Simulation summary

1. PCl9 in P-421m: r2SCAN+D4 V/N 29 Å³/atom